DFT results

hydroxylated α-cristobalite SiO₂(101) (single silanols, 4.9 OH/nm²), band of the N-C stretch of CH2 bonded to C and N (mixed with the N-C stretch of CH3 bonded to N; one mode per cell) at the reacting site before the step O-Hf(NEtMe)(OH)2* + H2O → O-Hf(OH)3* + HNEtMe (earlier: Hf(NEtMe)4 binds at O-H and loses NEtMe as HNEtMe, then H2O replaces the grafted group's NEtMe with OH, releasing HNEtMe (twice)), in-plane cell area of 1.6 nm² by PBEsol (remark: not checked against measurements; rough, from few k-points) → in-plane infrared intensity Ix + Iy per cell 46 km/mol
amine-functionalized monoclinic HfO₂(001) (3.8 bridging NH₂ per nm², 3.8 bridging OH per nm²), band of the twist of NH2 bonded to two Hf (mixed with the wag of NH2 bonded to two Hf; one mode per cell) at the reacting site after the step N-H* + HfCl4 → N-HfCl3* + HCl, in-plane cell area of 1.1 nm² by PBEsol (remark: not checked against measurements; the product may have lower forms; rough, from few k-points) → in-plane infrared intensity Ix + Iy per cell 2.9 km/mol
amorphous InGaZnO₄ surface with 6.9 OH groups per nm², band of the bend of OH bonded to Ga and In (the highest in wavenumber of 3 such; one mode per cell) at the reacting site after the step O-H* + O-AlCl2* → (O)2AlCl* + HCl (earlier: AlCl3 monomer binds at O-H and loses Cl as HCl), in-plane cell area of 1.2 nm² by PBEsol (remark: not checked against measurements; one small patch, and a learned potential made the glass; other bonds also changed, which the equation doesn't show; the product may have lower forms) → IIR per cell (E ⊥ surface) 1.5 km/mol
H-terminated Si(100)-(2×1) (one H per dimer atom), band of the skeletal bend at CH bonded to two C (the higher in wavenumber of 2 such; one mode per cell) at the reacting site after the step Si-H* + CoCp2 → Si-C5H5* + CoH(C5H5), in-plane cell area of 1.2 nm² by PBEsol (remark: not checked against measurements; the product may have lower forms) → IIR per cell (E ⊥ surface) 0.1 km/mol
clean (0001) surface of ruthenium, band of the symmetric Ru-Si stretch of SiH bonded to three Ru (one mode per cell) at the reacting site after the step SiH3(NiPr2) → SiH3* + NiPr2*, in-plane cell area of 1.0 nm² by PBEsol (remark: not checked against measurements; the product may have lower forms) → IIR per cell (E ⊥ surface) 1.0 km/mol
(0001) face of beta-Si₃N₄ carrying 6.0 NH₂ sites and 6.0 NH sites per nm², band of the skeletal bend at C bonded to three C and Ru (mixed with the C-C stretch of CH2 bonded to two C; antisymmetric Ru-C stretch of CH bonded to two C and Ru; the lower in wavenumber of 2 such; one mode per cell) at the reacting site after the step N-H* + Ru(EtCp)(dmpd) → N-Ru(EtCp)* + Hdmpd (dmpd = 2,4-dimethylpentadienyl), in-plane cell area of 1.5 nm² by PBEsol (remark: not checked against measurements; the product may have lower forms) → IIR per cell (E ⊥ surface) 0.0 km/mol
OH-terminated α-Al₂O₃(0001) with 15.3 bridging OH nm⁻², band of the bend of OH bonded to two Al and Ti (the 2nd highest in wavenumber of 4 such; one mode per cell) at the reacting site after the step O-SiMe3* + TiCl4 → O-TiCl3* + SiMe3Cl (earlier: SiMe3(NMe2) binds at O-H and loses NMe2 as HNMe2), in-plane cell area of 1.4 nm² by rev-vdW-DF2 (remark: not checked against measurements; the product may have lower forms) → IIR per cell (E ⊥ surface) 41 km/mol
AlN(0001) with three OH and one H₂O per four surface Al atoms (one adsorbate on each), band of the O-H stretch of weakly hydrogen-bonded OH bonded to Al (the lower in wavenumber of 2 such; 6 modes per cell), in-plane cell area of 1.0 nm² by rev-vdW-DF2 (remark: not checked against measurements; the slab has an unscreened polarization field) → IIR per cell (E ⊥ surface) 38 km/mol